Computed values

DFT (r2SCAN) run on monoclinic InGaZnO₄ (P2/m, No. 10), Si-on-Ga substitution complexed with a Si-on-Ga substitution, Ga and Zn ordered in rows, charge +2, Ci but nearly C2h symmetry, atom: one of the defect's two Si, with 4 O as neighbours finished: on-site force constant (stiffest axis, with all other atoms held) = 46.1 eV/Å², on-site force constant (middle axis, with all other atoms held) = 41.3 eV/Å², on-site force constant (softest axis, with all other atoms held) = 33.9 eV/Å²
DFT (r2SCAN) run on diamond cubic Si (Fd-3m), B on Si's site next to interstitial Cu, charge 0, C3v symmetry, atom: the defect's B, with 4 Si and 1 Cu as neighbours (remark: further local modes may be missing) finished: on-site force constant (stiffest axis, with all other atoms held) = 17.9 eV/Å², on-site force constant (middle axis, with all other atoms held) = 8.30 eV/Å², on-site force constant (softest axis, with all other atoms held) = 8.23 eV/Å²
DFT (r2SCAN) run on alpha-quartz SiO₂ (P3₂21, No. 154), F at an interstitial site, charge 0, C1 symmetry, atom: the defect's F, with 1 Si as neighbours finished: on-site force constant (stiffest axis, with all other atoms held) = 28.2 eV/Å², on-site force constant (middle axis, with all other atoms held) = 5.89 eV/Å², on-site force constant (softest axis, with all other atoms held) = 5.50 eV/Å²
DFT (r2SCAN) run on Si2N2O (Cmc21), B on Si's site, charge -1, C1 symmetry, atom: the defect's B, with 1 O and 3 N as neighbours finished: on-site force constant (stiffest axis, with all other atoms held) = 23.5 eV/Å², on-site force constant (middle axis, with all other atoms held) = 21.2 eV/Å², on-site force constant (softest axis, with all other atoms held) = 20.4 eV/Å²
DFT (r2SCAN) run on monoclinic HfO2 (P21/c), Si on Hf's site next to Y on Hf's site, charge -1, C1 symmetry, atom: the defect's Si, with 4 O as neighbours (remark: the structure may be metastable in r2SCAN) finished: on-site force constant (stiffest axis, with all other atoms held) = 46.8 eV/Å², on-site force constant (middle axis, with all other atoms held) = 40.5 eV/Å², on-site force constant (softest axis, with all other atoms held) = 27.1 eV/Å²
DFT (r2SCAN) run on 4H-SiC, H at an interstitial site complexed with a C antisite on the Si site, 4H polytype, charge 0, Cs symmetry, atom: the defect's H, with 1 C as neighbours finished: on-site force constant (stiffest axis, with all other atoms held) = 27.4 eV/Å², on-site force constant (middle axis, with all other atoms held) = 3.35 eV/Å², on-site force constant (softest axis, with all other atoms held) = 3.21 eV/Å², harmonic zero-point energy with H less that with D = 81 meV
DFT (r2SCAN) run on β-Si₃N₄ (P6₃/m, No. 176), P-on-Si substitution complexed with a P-on-Si substitution, charge 0, Cs symmetry, atom: the defect's P, with 4 N as neighbours finished: on-site force constant (stiffest axis, with all other atoms held) = 63.8 eV/Å², on-site force constant (middle axis, with all other atoms held) = 39.8 eV/Å², on-site force constant (softest axis, with all other atoms held) = 36.1 eV/Å²
DFT (r2SCAN) run on monoclinic ordered Hf₀.₅Zr₀.₅O₂ (Pc, No. 7), N-on-O substitution, polar orthorhombic phase, Hf and Zr in alternate (001) planes, charge +1, at a 3-fold site of O, C1 symmetry, atom: the defect's N, with 1 O, 2 Hf and 2 Zr as neighbours finished: on-site force constant (stiffest axis, with all other atoms held) = 23.9 eV/Å², on-site force constant (middle axis, with all other atoms held) = 15.0 eV/Å², on-site force constant (softest axis, with all other atoms held) = 9.10 eV/Å²
DFT (r2SCAN) run on A-La₂O₃, H at an interstitial site complexed with a N-on-O substitution, charge 0, at a 6-fold site of O, C3v symmetry, atom: the defect's N, with 1 H, 6 La and 5 O as neighbours finished: on-site force constant (stiffest axis, with all other atoms held) = 44.9 eV/Å², on-site force constant (middle axis, with all other atoms held) = 3.75 eV/Å², on-site force constant (softest axis, with all other atoms held) = 3.70 eV/Å²
DFT (r2SCAN) run on diamond (C), H at an interstitial site, charge -1, D3d symmetry, atom: the defect's H, with 2 C as neighbours finished: on-site force constant (stiffest axis, with all other atoms held) = 21.1 eV/Å², on-site force constant (middle axis, with all other atoms held) = 7.69 eV/Å², on-site force constant (softest axis, with all other atoms held) = 7.63 eV/Å², harmonic zero-point energy with H less that with D = 94 meV
DFT (r2SCAN) run on α-Al₂O₃, Be-on-Al substitution, charge +1, C1 but nearly C3 symmetry, atom: the defect's Be, with 3 O as neighbours finished: on-site force constant (stiffest axis, with all other atoms held) = 20.7 eV/Å², on-site force constant (middle axis, with all other atoms held) = 19.2 eV/Å², on-site force constant (softest axis, with all other atoms held) = 5.28 eV/Å²
DFT (r2SCAN) run on wurtzite GaN (P6₃mc, No. 186), H at an interstitial site complexed with a Fe-on-Ga substitution, charge 0, Cs symmetry, atom: the defect's H, with 1 N and 1 Fe as neighbours finished: on-site force constant (stiffest axis, with all other atoms held) = 34.9 eV/Å², on-site force constant (middle axis, with all other atoms held) = 2.68 eV/Å², on-site force constant (softest axis, with all other atoms held) = 2.55 eV/Å², harmonic zero-point energy with H less that with D = 84 meV